Simulation summary

monoclinic Ca8Cu2Ni [C2/m, no. 12] | r2SCAN+rVV10 | plasma frequency 2.55 eV | rms Fermi velocity 3.29 ×10⁵ m/s | resistivity times mean free path 27.2 ×10⁻¹⁶ Ω m² | lowest plasma frequency 2.16 eV | highest plasma frequency 2.95 eV | resistivity times mean free path along best axis 21.1 ×10⁻¹⁶ Ω m²
tetragonal LaNiY2 [P4/mmm, no. 123] | DFT-r2SCAN | plasma frequency 4.03 eV | rms Fermi velocity 3.84 ×10⁵ m/s | resistivity times mean free path 12.3 ×10⁻¹⁶ Ω m² | lowest plasma frequency 3.31 eV | highest plasma frequency 4.35 eV | resistivity times mean free path along best axis 10.8 ×10⁻¹⁶ Ω m²
rhombohedral C2InZr4 [R-3m, no. 166] | DFT-r2SCAN | plasma frequency 3.59 eV | rms Fermi velocity 5.47 ×10⁵ m/s | resistivity times mean free path 21.3 ×10⁻¹⁶ Ω m² | lowest plasma frequency 1.89 eV | highest plasma frequency 4.19 eV | resistivity times mean free path along best axis 15.8 ×10⁻¹⁶ Ω m²
tetragonal BaCu6P4 [I4/mmm, no. 139] | DFT-r2SCAN | plasma frequency 4.42 eV | rms Fermi velocity 5.23 ×10⁵ m/s | resistivity times mean free path 13.8 ×10⁻¹⁶ Ω m² | lowest plasma frequency 2.37 eV | highest plasma frequency 5.15 eV | resistivity times mean free path along best axis 10.4 ×10⁻¹⁶ Ω m²
orthorhombic Dy6Ni2Sn [Immm, no. 71] | DFT-r2SCAN | plasma frequency 1.71 eV | rms Fermi velocity 1.81 ×10⁵ m/s | resistivity times mean free path 33.6 ×10⁻¹⁶ Ω m² | lowest plasma frequency 1.54 eV | highest plasma frequency 1.80 eV | resistivity times mean free path along best axis 29.7 ×10⁻¹⁶ Ω m²
cubic FeMoSb [F-43m, no. 216] | DFT-r2SCAN | plasma frequency 2.54 eV | rms Fermi velocity 2.28 ×10⁵ m/s | resistivity times mean free path 19.9 ×10⁻¹⁶ Ω m² | spin polarisation of current 54 %
monoclinic TeZr2 [C2/m, no. 12] | r2SCAN+rVV10 | plasma frequency 2.01 eV | rms Fermi velocity 2.64 ×10⁵ m/s | resistivity times mean free path 34.0 ×10⁻¹⁶ Ω m² | lowest plasma frequency 1.39 eV | highest plasma frequency 2.68 eV | resistivity times mean free path along best axis 20.7 ×10⁻¹⁶ Ω m²
Ti12IrIn3 [P4/mmm] | DFT-r2SCAN | plasma frequency 1.90 eV | rms Fermi velocity 1.77 ×10⁵ m/s | resistivity times mean free path 27.6 ×10⁻¹⁶ Ω m² | lowest plasma frequency 1.58 eV | highest plasma frequency 2.05 eV | resistivity times mean free path along best axis 24.6 ×10⁻¹⁶ Ω m²
monoclinic GeLaRh [P2_1/c, no. 14] | DFT-r2SCAN | plasma frequency 2.68 eV | rms Fermi velocity 2.83 ×10⁵ m/s | resistivity times mean free path 21.2 ×10⁻¹⁶ Ω m² | lowest plasma frequency 2.23 eV | highest plasma frequency 3.14 eV | resistivity times mean free path along best axis 15.3 ×10⁻¹⁶ Ω m²
tetragonal Cu2Pd9Sn [P4/mmm, no. 123] | DFT-r2SCAN | plasma frequency 3.62 eV | rms Fermi velocity 2.91 ×10⁵ m/s | resistivity times mean free path 13.6 ×10⁻¹⁶ Ω m² | lowest plasma frequency 3.06 eV | highest plasma frequency 3.87 eV | resistivity times mean free path along best axis 11.8 ×10⁻¹⁶ Ω m²
orthorhombic Al8La3Pd3 [Immm, no. 71] | DFT-r2SCAN | plasma frequency 2.45 eV | rms Fermi velocity 3.38 ×10⁵ m/s | resistivity times mean free path 30.3 ×10⁻¹⁶ Ω m² | lowest plasma frequency 2.14 eV | highest plasma frequency 2.81 eV | resistivity times mean free path along best axis 24.4 ×10⁻¹⁶ Ω m²
orthorhombic Mn3N4 [Pnma, no. 62] | DFT-r2SCAN | plasma frequency 1.43 eV | rms Fermi velocity 1.95 ×10⁵ m/s | resistivity times mean free path 50.4 ×10⁻¹⁶ Ω m² | lowest plasma frequency 1.12 eV | highest plasma frequency 1.71 eV | resistivity times mean free path along best axis 37.2 ×10⁻¹⁶ Ω m²
Nb2CrFe [Fm-3m] | DFT-r2SCAN | plasma frequency 3.93 eV | rms Fermi velocity 4.31 ×10⁵ m/s | resistivity times mean free path 15.5 ×10⁻¹⁶ Ω m²
V13Rh3 [Amm2] | DFT-r2SCAN | plasma frequency 4.02 eV | rms Fermi velocity 3.47 ×10⁵ m/s | resistivity times mean free path 11.7 ×10⁻¹⁶ Ω m² | lowest plasma frequency 3.94 eV | highest plasma frequency 4.07 eV | resistivity times mean free path along best axis 11.6 ×10⁻¹⁶ Ω m²
rhombohedral Co3Sc2V [R-3m, no. 166] | DFT-r2SCAN | plasma frequency 4.25 eV | rms Fermi velocity 3.76 ×10⁵ m/s | resistivity times mean free path 10.6 ×10⁻¹⁶ Ω m² | lowest plasma frequency 3.95 eV | highest plasma frequency 4.81 eV | resistivity times mean free path along best axis 8.57 ×10⁻¹⁶ Ω m²
monoclinic SSc4Se2Si [P2/m, no. 10] | DFT-r2SCAN | plasma frequency 3.88 eV | rms Fermi velocity 5.44 ×10⁵ m/s | resistivity times mean free path 18.6 ×10⁻¹⁶ Ω m² | lowest plasma frequency 3.27 eV | highest plasma frequency 4.34 eV | resistivity times mean free path along best axis 15.5 ×10⁻¹⁶ Ω m²
orthorhombic CoY3 [Pnma, no. 62] | DFT-r2SCAN | plasma frequency 1.16 eV | rms Fermi velocity 1.21 ×10⁵ m/s | resistivity times mean free path 49.4 ×10⁻¹⁶ Ω m² | lowest plasma frequency 1.01 eV | highest plasma frequency 1.24 eV | resistivity times mean free path along best axis 44.1 ×10⁻¹⁶ Ω m²
orthorhombic NO2ReSr [Pmma, no. 51] | DFT-r2SCAN | plasma frequency 4.06 eV | rms Fermi velocity 5.70 ×10⁵ m/s | resistivity times mean free path 17.9 ×10⁻¹⁶ Ω m² | lowest plasma frequency 1.85 eV | highest plasma frequency 5.02 eV | resistivity times mean free path along best axis 10.7 ×10⁻¹⁶ Ω m²
hexagonal AgLaSn [P6_3/mmc, no. 194] | DFT-r2SCAN | plasma frequency 2.03 eV | rms Fermi velocity 5.00 ×10⁵ m/s | resistivity times mean free path 63.8 ×10⁻¹⁶ Ω m² | lowest plasma frequency 1.36 eV | highest plasma frequency 2.29 eV | resistivity times mean free path along best axis 51.4 ×10⁻¹⁶ Ω m²
cubic AuLa12Ni6 [Im-3, no. 204] | DFT-r2SCAN | plasma frequency 2.08 eV | rms Fermi velocity 2.36 ×10⁵ m/s | resistivity times mean free path 29.2 ×10⁻¹⁶ Ω m²
rhombohedral AuPd2Rh [R-3m, no. 166] | DFT-r2SCAN | plasma frequency 6.20 eV | rms Fermi velocity 5.02 ×10⁵ m/s | resistivity times mean free path 7.94 ×10⁻¹⁶ Ω m² | lowest plasma frequency 5.45 eV | highest plasma frequency 6.55 eV | resistivity times mean free path along best axis 6.90 ×10⁻¹⁶ Ω m²
orthorhombic CoGa4Sm [Cmcm, no. 63] | DFT-r2SCAN | plasma frequency 4.39 eV | rms Fermi velocity 6.23 ×10⁵ m/s | resistivity times mean free path 16.9 ×10⁻¹⁶ Ω m² | lowest plasma frequency 2.72 eV | highest plasma frequency 5.49 eV | resistivity times mean free path along best axis 10.3 ×10⁻¹⁶ Ω m²
orthorhombic Pd4Sb [Cmmm, no. 65] | DFT-r2SCAN | plasma frequency 5.59 eV | rms Fermi velocity 6.86 ×10⁵ m/s | resistivity times mean free path 11.5 ×10⁻¹⁶ Ω m² | lowest plasma frequency 5.22 eV | highest plasma frequency 6.25 eV | resistivity times mean free path along best axis 9.83 ×10⁻¹⁶ Ω m²
hexagonal GeMg4Rh2Si [P-6m2, no. 187] | DFT-r2SCAN | plasma frequency 5.16 eV | rms Fermi velocity 9.01 ×10⁵ m/s | resistivity times mean free path 17.7 ×10⁻¹⁶ Ω m² | lowest plasma frequency 1.16 eV | highest plasma frequency 6.27 eV | resistivity times mean free path along best axis 12.2 ×10⁻¹⁶ Ω m²